Computed values

GeSb<sub>2</sub>Se<sub>4</sub> (R3m)
functional: DFT (LDA)
cell volume per atom: 25 Å3/atom

L12 Ni3Pt (Pm-3m)
functional: DFT-PBEsol
cell volume per atom: 12 Å3/atom

Al<sub>3</sub>InAs<sub>2</sub>P<sub>2</sub> (C2)
functional: DFT-PBE
cell volume per atom: 24 Å3/atom

Sc<sub>2</sub>GaInO<sub>6</sub> (Cm)
functional: MACE-MPA-0 (machine-learned potential)
cell volume per atom: 12 Å3/atom

rock-salt CaSe (Fm-3m)
functional: PET-OMat-S (machine-learned potential)
cell volume per atom: 27 Å3/atom

Ga<sub>6</sub>In<sub>6</sub>S<sub>6</sub>TeSe<sub>5</sub> (P31m)
functional: PBE+D3(BJ)
cell volume per atom: 26 Å3/atom

InGaSbBi (R3m)
functional: DFT-r2SCAN
cell volume per atom: 34 Å3/atom

Al<sub>2</sub>InScO<sub>6</sub> (R3)
functional: MACE-MPA-0 (machine-learned potential)
cell volume per atom: 11 Å3/atom